DFT results

Cd2Os2O7 (space group Fd-3m) / r2SCAN (remark: doubtful: it includes the strain energy of another functional's geometry) / enthalpy of formation: -1.17 eV per atom
MnPtF4 (space group I4/mcm) / r2SCAN / computed E_CBM − E_VBM over the mesh k-points only (may exceed the true E_g, taken as 0 if below 0.1 eV): 1.84 eV